Computed values

## ScAg2Au (I-4m2)
DFT-r2SCAN results
shortest Ag–Ag distance: 2.91 Å
shortest Sc–Ag bond length: 2.91 Å
shortest Sc–Au bond length: 2.91 Å

## TlTmGeCl6 (P312)
r2SCAN+rVV10 results
shortest Tm–Cl bond length: 2.60 Å
shortest Ge–Cl bond length: 2.66 Å
shortest Tl–Cl bond length: 3.15 Å

## Ru2HfGa (P4/mmm)
DFT-r2SCAN results
shortest Ru–Ga bond length: 2.70 Å
shortest Ru–Hf bond length: 2.70 Å

## HfFeCoSn (F-43m)
DFT-r2SCAN results
shortest Fe–Sn bond length: 2.70 Å
shortest Hf–Co bond length: 2.70 Å
shortest Hf–Fe bond length: 2.70 Å

## Pt2CuAu (C2/m)
DFT-r2SCAN results
shortest Pt–Cu bond length: 2.69 Å
shortest Cu–Au bond length: 2.75 Å

## Sr3Ag2Si4 (C2/m)
DFT-r2SCAN results
shortest Si–Si distance: 2.31 Å
shortest Ag–Si bond length: 2.49 Å
shortest Sr–Si bond length: 3.32 Å

## Ta5Mn4Co (P4/mmm)
DFT-r2SCAN results
shortest Ta–Mn bond length: 2.63 Å
shortest Ta–Co bond length: 2.66 Å

## Zr6AlSe2 (Pnnm)
DFT-r2SCAN results
shortest Zr–Se bond length: 2.74 Å
shortest Zr–Al bond length: 2.80 Å